Crystal  Symmetry  System  measured  Method  Remark  Surface energy γ [J m⁻²]
rhombohedral PtBi$_2$Se(11-20)  R-3m, rhombohedral  film thickness 7.9 Å  -  TM  doubtful: it includes the strain energy of another functional's geometry  0.7
orthorhombic MgCdZnTe$_3$(100)  Imm2, orthorhombic  film thickness 8.9 Å  -  PET-OMat-S (machine-learned potential)  -  0.2
cubic MgMnAu$_2$(110)  Fm-3m, cubic  film thickness 6.8 Å  -  r2SCAN+rVV10  doubtful: it includes the strain energy of another functional's geometry  1.2
hexagonal ScZrSnC(11-20)  P6$_3$mc, hexagonal  film thickness 8.3 Å  -  PBEsol  -  2.0
orthorhombic TiIn$_2$(100)  Cmmm, orthorhombic  film thickness 8.5 Å  -  HSE06  doubtful: it includes the strain energy of another functional's geometry  1.0
Br6GeScTl (11-20)  #149  7.0 Å thin film  -  r²SCAN  -  0.1
orthorhombic Hf$_3$Pt$_2$PdZnIn$_2$(010)  Amm2, orthorhombic  film thickness 6.4 Å  -  r²SCAN  -  1.8
Sc4SiTe3  I4/mmm  (100) surface, 14.2 Å film  -  MACE-MPA-0 (machine-learned potential)  -  0.4
tetragonal MgNb$_2$Ir$_3$(110)  P4/mmm, tetragonal  film thickness 8.3 Å  -  PBEsol  -  2.6
monoclinic Mo$_2$PtPd$_6$(100)  C2/m, monoclinic  film thickness 11.0 Å  -  r²SCAN  -  1.9
IrNi5  C2/m  (110) surface, 12.8 Å film  -  MACE-MPA-0 (machine-learned potential)  -  2.5
Sc2BiSe  R3m  (11-20) surface, 5.8 Å film  -  PET-OMAD-S (machine-learned potential)  -  1.0
In3Te  Pnma  (001) surface, 6.5 Å film  -  PBEsol  -  0.3
cubic TiPdNiAl(110)  F-43m, cubic  film thickness 8.5 Å  -  vdW-DF-cx  doubtful: it includes the strain energy of another functional's geometry  2.1
trigonal ordered Hg$_{0.25}$Zn$_{0.75}$S(11-20)  P3m1, trigonal  film thickness 3.9 Å  -  r2SCAN+rVV10  doubtful: it includes the strain energy of another functional's geometry  0.4
rhombohedral Ca$_4$Mg$_3$(11-20)  R-3, rhombohedral  film thickness 14.9 Å  -  BEEF-vdW  doubtful: it includes the strain energy of another functional's geometry  0.6
monoclinic Cd$_3$ZnS$_3$Se(010)  Cm, monoclinic  film thickness 10.2 Å  -  Stillinger-Weber (force field)  -  0.9
In4AlN5  Cm  (010) surface, 3.4 Å film  -  r2SCAN+D3(BJ)  -  1.5
tetragonal ScGeO(100)  P4/nmm, tetragonal  film thickness 9.2 Å  -  vdW-DF-C09  doubtful: it includes the strain energy of another functional's geometry  1.3
tetragonal RhAuIn$_4$(101)  P4/mmm, tetragonal  film thickness 14.8 Å  -  HSE06  doubtful: it includes the strain energy of another functional's geometry  0.8
hexagonal close-packed Sn(0001)  -  film thickness 16.0 Å  Sn (I41/amd): mean surface energy = 0.673 J/m² (at melting point, in vacuum, zero creep)  r²SCAN  -  0.3
tetragonal Ba$_2$ScO$_4$(100)  I4/mmm, tetragonal  film thickness 8.3 Å  -  HSE03  doubtful: it includes the strain energy of another functional's geometry  0.7
triclinic CaSn$_2$S$_5$(010)  P-1, triclinic  film thickness 12.8 Å  -  vdW-DF  doubtful: it includes the strain energy of another functional's geometry  0.5
monoclinic CsAuSe$_3$(010)  C2/c, monoclinic  film thickness 13.1 Å  -  HSE06  -  0.1
cubic MgScZnIn(110)  F-43m, cubic  film thickness 21.6 Å  -  r2SCAN+SOC  doubtful: it includes the strain energy of another functional's geometry  0.9
monoclinic Sr$_5$Ga$_2$(001)  C2/c, monoclinic  film thickness 8.1 Å  -  r²SCAN  -  0.6
monoclinic TiVO$_3$(100)  P2$_1$/m, monoclinic  film thickness 9.1 Å  -  r²SCAN  doubtful: the cells may be in different spin or electronic states, so their differences needn't come from the stated change  1.2
hexagonal Ca$_6$AuSb$_2$(10-10)  P-62m, hexagonal  film thickness 21.3 Å  -  r2SCAN+SOC  doubtful: it includes the strain energy of another functional's geometry  0.6
AuBa2N (11-20)  #166  18.0 Å thin film  -  HSE06  -  0.4
tetragonal FeSi$_2$(001)  P4/mmm, tetragonal  film thickness 10.2 Å  -  PET-MAD-S 1.6 (machine-learned potential)  -  1.9
cubic CaF$_2$(311)  Fm-3m, cubic  film thickness 11.4 Å  CaF2 (fluorite, Fm-3m): surface energy = 0.45 J/m² (controlled cleavage)  PBEsol  -  1.0
hexagonal Ni$_3$Sn(10-10)  -  film thickness 13.6 Å  -  vdW-DF3-opt2  doubtful: it includes the strain energy of another functional's geometry  1.6